Simulation summary

Formula & System & Functional & Mean bond length from V to the ligand's alcohol O [Å] & Mean bond length from V to the ligand's carboxyl O [Å] & Mean bond length from V to oxo [Å] & Mean bond length from V to hydroxide [Å] & Mean bond length from V to water [Å] & Number of hydrogen bonds donated to the outer waters \\
\hline
[VO(C₆H₇O₇)(OH)(H₂O)]+ (solvent: water) & octahedral, singlet, ligand bound by 1 alcohol O and 2 carboxyl O, protonated at carboxyl O ×3; ligand, in any protonation state: citrate & B3LYP-D4/C-PCM with 12 explicit outer waters & 1.830 & 2.208 & 1.579 & 1.769 & 2.000 & 6 \\